Simulation summary

Within DFT (PBEsol), ordered Hf2.5Zr1.5CN3 (No. 6) is found to have a formation energy of -1.75 eV/atom.

PtAuSn2 (No. 164) was studied in DFT (PBE), where its formation energy equals -0.36 eV/atom.

ordered Ga0.25Al0.75As (No. 38) was studied in r2SCAN meta-GGA, where its formation energy equals -0.59 eV/atom.

Within BLYP, NaTl-type LiCd (Fd-3m) (remark: doubtful: it includes the strain energy of another functional's geometry) is found to have a formation energy of -0.28 eV/atom.

Within PBE+rVV10L, Cd5HgS3Te3 (No. 6) (remark: doubtful: it includes the strain energy of another functional's geometry) is found to have a formation energy of -0.42 eV/atom.

Within PBE+D3(BJ), BiSbSeTe2 (R3m) is found to have a formation energy of -0.25 eV/atom.

Within PET-OMAD-S (machine-learned potential), CdAsP (No. 24) is found to have a formation energy of -0.05 eV/atom.

Within PET-OMAD-S (machine-learned potential), NbV2Si6 (No. 21) is found to have a formation energy of -0.59 eV/atom.

RbKSeBr3Cl3 (No. 160) was studied in PBE+D3 (remark: doubtful: it includes the strain energy of another functional's geometry), where its formation energy equals -1.49 eV/atom.

Sr2Hf2Pb2Bi (Cc) was studied in PW91 (remark: doubtful: it includes the strain energy of another functional's geometry), where its formation energy equals -0.27 eV/atom.

TaWMo2P4 (No. 38) was studied in r2SCAN meta-GGA, where its formation energy equals -0.69 eV/atom.

Within revTPSS, Li2CdGeO4 (C2221) (remark: doubtful: it includes the strain energy of another functional's geometry) is found to have a formation energy of -1.70 eV/atom.

MgTiCu2 (No. 123) was studied in PET-OMat-S (machine-learned potential), where its formation energy equals -0.09 eV/atom.

Ag2PbGeS4 (No. 39) was studied in DFT-LDA (remark: doubtful: it includes the strain energy of another functional's geometry), where its formation energy equals -0.24 eV/atom. Measurements on Ag2PbGeS4 (phase not stated) find a formation enthalpy of -303.6 kJ/mol (298 K, saturated solid solution based on the compound, extrapolated from 240-290 C, EMF).

Within DFT (PBE), zinc zirconate (ZnZrO3) (No. 12) is found to have a formation energy of -2.56 eV/atom.

Within DFT (PBEsol), YAl4N5 (No. 12) is found to have a formation energy of -1.29 eV/atom.

Within DFT-LDA, ordered Sn0.25Si0.5Ge0.25O2 (No. 5) (remark: doubtful: it includes the strain energy of another functional's geometry) is found to have a formation energy of -2.35 eV/atom.

Within r2SCAN meta-GGA, ordered Ag2MgGeTe2.5S1.5 (No. 1) (remark: doubtful: it includes the strain energy of another functional's geometry) is found to have a formation energy of -0.42 eV/atom.

Within PET-MAD-S 1.6 (machine-learned potential), Au3AsS3 (No. 161) is found to have a formation energy of -0.11 eV/atom.

SrCaMo2O8 (I-4) was studied in DFT (PBEsol) (remark: doubtful: it includes the strain energy of another functional's geometry), where its formation energy equals -2.62 eV/atom.

Within DFT-LDA, ordered AgAsS1.5Te0.5Se (No. 8) is found to have a formation energy of 0.00 eV/atom.

Ir2PdNi3Si3 (No. 38) was studied in DFT (PBEsol), where its formation energy equals -0.61 eV/atom.

Ti3MoAl8 (Imm2) was studied in DFT (PBEsol), where its formation energy equals -0.37 eV/atom.

ordered Cd0.2Zn0.8S0.8Se0.2 (No. 160) was studied in DFT (PBEsol) (remark: doubtful: it includes the strain energy of another functional's geometry), where its formation energy equals -0.67 eV/atom.